Formula	Symmetry	System	Theory	Remark	Result	measured
orthorhombic Zr2S3O	Pmc21, No. 26	-	r2SCAN meta-GGA	-	heat of formation -2.12 eV atom⁻¹	-
Janus SnSSe	P3m1	sheet, 3 layers	PET-MAD-S 1.6+D3(BJ) (machine-learned potential)	-	energy of cleavage 0.32 J/m²	-
TiTaCN	R3m	(11-20) surface, 6.1 Å film	PET-MAD-S 1.6 (machine-learned potential)	-	surface energy 3.26 J/m²	-
rhombohedral Si2CGe	R3m, No. 160	(11-20) surface, 5.1 Å film	DFT (PBEsol)	-	vacuum work function 4.82 eV	-
In2CTe	R3m	(11-20) surface, 8.0 Å film	DFT (PBE)	-	surface energy 0.41 J/m²	-
orthorhombic tin hafnium oxide (SnHf2O6)	C222, No. 21	-	DFT (PBEsol)	-	density 4.370 g cm⁻³; mean nearest-neighbour distance 1.934 angstrom; lattice parameter a 6.091 angstrom; cell parameter along the b axis 10.63 angstrom; cell length c 6.708 angstrom; average distance d_avg from Hf to the 4 nearest atoms 1.935 angstrom	-
rhombohedral SnBiSbTe4	R3m, No. 160	sheet, 1 layer	rev-vdW-DF2	-	E_vac − E_CBM 4.47 eV	-
monoclinic tantalum molybdenum nitride (TaMo3N4)	C2/m, No. 12	(010) surface, 4.3 Å film	PET-OMat-S (machine-learned potential)	-	surface energy 2.26 J/m²	-
Cu2Sb-type MnAlGe	-	-	r2SCAN meta-GGA	-	net magnetic moment μ 0.74 μ_B/atom	saturation moment per atom 0.567 μB (Cu2Sb type, spontaneous moment)
monoclinic yttrium scandium nitride (YSc4N5)	C2/m, No. 12	(110) surface, 9.1 Å film	DFT (PBEsol)	-	surface energy 2.59 J/m²	-
SiAs	-	sheet	DFT (PBE)	-	mean nearest-neighbour distance 2.378 angstrom; height difference Δz between the highest and lowest atoms 4.864 angstrom; lattice parameter a 3.696 angstrom; cell parameter along the b axis 21.36 angstrom; average distance d_avg from As to the 3 nearest atoms 2.410 angstrom	-
gallium oxide (Ga2O3)	-	(0001) film, about 9 Å thick	HSE06@PBE	-	E_vac − E_VBM 8.17 eV	-
hexagonal La3CuGeSe7	P63, No. 173	neutral antisite copper on the selenium sublattice (site 1 of 3), 24-atom cell, from the pure elements	PBE+D3(BJ)	doubtful: it includes the strain energy of another functional's geometry	ΔE_f 3.32 eV	-
triclinic RhSb2Se8	P-1, No. 2	-	PET-OMAD-S (machine-learned potential)	-	θ_D^el 208.0 K	-
tetragonal Ti-Cu-Al compound TiCuAl2	P4/mmm, No. 123	-	DFT (PBEsol)	-	lattice parameter a 2.852 angstrom; cell length c 7.054 angstrom	-
BaS2	C2/c	-	DFT (PBE)	-	heat of formation -1.45 eV atom⁻¹	-